Calculated properties

* gaseous ScCl2(NMe2), name: dichloro(dimethylamido)scandium: binary-encounter-Bethe (BEB) theory on G0W0 levels//ωB97X-D3(BJ) (remark: not checked against measurements) electron-impact ionization rate coefficient (Maxwellian electrons, kT = 2 eV) 4.7e-16 m³/s, electron-impact ionization rate coefficient (Maxwellian electrons, kT = 3 eV) 4e-15 m³/s, electron-impact ionization rate coefficient (Maxwellian electrons, kT = 5 eV) 2.6e-14 m³/s, electron-impact ionization rate coefficient (Maxwellian electrons, kT = 10 eV) 1.4e-13 m³/s
* gaseous AlMe2(OtBu), name: (tert-butoxo)dimethylaluminium: binary-encounter-Bethe (BEB) theory on G0W0 levels//ωB97X-D3(BJ) (remark: not checked against measurements) electron-impact ionization rate coefficient (Maxwellian electrons, kT = 2 eV) 4.3e-16 m³/s, electron-impact ionization rate coefficient (Maxwellian electrons, kT = 3 eV) 3.9e-15 m³/s, electron-impact ionization rate coefficient (Maxwellian electrons, kT = 5 eV) 2.8e-14 m³/s, electron-impact ionization rate coefficient (Maxwellian electrons, kT = 10 eV) 1.6e-13 m³/s